With r2SCAN, we obtain for Sc$_4$RuPd$_2$Zn [#166] an electronic DOS in a window of about ±0.2 eV centered on the Fermi energy of 0.522 states/eV per atom, an isotropic shear modulus μ (Hill approximation) of 47.13 GPa, a polycrystalline Young's modulus (Hill) of 124.4 GPa, an elastic stiffness coefficient c$_{11}$ of 177.8 GPa, an elastic stiffness coefficient c$_{12}$ of 89.30 GPa and an elastic stiffness coefficient c$_{13}$ of 79.92 GPa.
Calculations on Ta$_5$Sb [#10] with MS-B86bl yield an electronic DOS in a window of about ±0.2 eV centered on the Fermi energy of 0.649 states/eV per atom.